{"formula": "P2-type NaCoO2 (11-20)", "case": "t_film = 7.3 Å", "xc": "PET-OMat-S (machine-learned potential)", "γ_surf [J/m^2]": 1.04}
{"formula": "CoAlO3 (0001)", "sg": "R-3, rhombohedral", "case": "t_film = 8.6 Å", "xc": "DFT (PBEsol)", "γ_surf [J/m^2]": 1.57}
{"formula": "Ru2PtNi (110)", "sg": "Pmmm, orthorhombic", "case": "t_film = 4.3 Å", "xc": "optB86b-vdW", "remark": "doubtful: it includes the strain energy of another functional's geometry", "γ_surf [J/m^2]": 2.27}
{"formula": "Mg2NiZnSn2 (11-20)", "sg": "R3m, rhombohedral", "case": "t_film = 4.4 Å", "xc": "DFT (PBEsol)", "γ_surf [J/m^2]": 0.93}
{"formula": "L11 PtAg (11-20)", "sg": "R-3m, rhombohedral", "case": "t_film = 5.6 Å", "xc": "DFT (PBEsol)", "γ_surf [J/m^2]": 1.88}
{"formula": "TiGe2O6 (001)", "sg": "C2, monoclinic", "case": "t_film = 17.3 Å", "xc": "DFT (r2SCAN)", "remark": "doubtful: it includes the strain energy of another functional's geometry", "γ_surf [J/m^2]": 0.64}
{"formula": "beta-LiAl (110)", "sg": "Fd-3m, cubic", "case": "t_film = 6.7 Å", "xc": "DFT (LDA)", "remark": "doubtful: it includes the strain energy of another functional's geometry", "γ_surf [J/m^2]": 0.86}
{"formula": "SrFe2As2 (101)", "sg": "I4/mmm, tetragonal", "case": "t_film = 7.4 Å", "xc": "SevenNet-0 (machine-learned potential)", "γ_surf [J/m^2]": 0.92}
{"formula": "wurtzite AlAs (11-20)", "sg": "P63mc, hexagonal", "case": "t_film = 8.0 Å", "xc": "DFT (PBE)", "remark": "doubtful: it includes the strain energy of another functional's geometry", "γ_surf [J/m^2]": 0.66}
{"formula": "ordered Sn0.5Si0.5O2 (010)", "sg": "Pc, monoclinic", "case": "t_film = 16.0 Å", "xc": "DFT (PBEsol)", "γ_surf [J/m^2]": 0.73}
{"formula": "AuInSn", "sg": "C2/m", "case": "(001) surface, 11.6 Å film", "xc": "DFT (PBE)", "γ_surf [J/m^2]": 0.33}
{"formula": "TaWC (11-20)", "sg": "P3m1, trigonal", "case": "t_film = 4.6 Å", "xc": "DFT (PBE)", "remark": "doubtful: it includes the strain energy of another functional's geometry", "γ_surf [J/m^2]": 3.53}